Si₃H, two-dimensional structure by DFT-LDA -> ionization energy 4.71 eV
ordered PbS₀.₅Se₀.₅, two-dimensional structure by r²SCAN -> ionization energy 4.41 eV
MoSe₂, two-dimensional structure by HSE -> ionization energy 5.75 eV
GeSb₂S₄, two-dimensional structure by PBE0@PBE (remark: doubtful) -> ionization energy 5.64 eV
WTe₂, two-dimensional structure by GGA-PBE -> ionization energy 4.70 eV
As₂S₃, two-dimensional structure, uniaxial strain of +2% in the sheet plane, transverse to the shortest primitive vector by PBEsol+D3 -> ionization energy 5.56 eV
InS, two-dimensional structure, +2.4% uniaxial strain along the shortest lattice vector by r²SCAN -> ionization energy 6.61 eV
GaTe, two-dimensional structure by GGA-PBEsol -> ionization energy 5.36 eV
CrOCl, two-dimensional structure by RPBE+U -> ionization energy 7.13 eV
SnP₂S₆, two-dimensional structure, in-plane strain: +4%, biaxial by HSE -> ionization energy 7.26 eV
WS₂, two-dimensional structure by HSE -> ionization energy 6.05 eV
ZrNBr, two-dimensional structure by optB88-vdW -> ionization energy 6.55 eV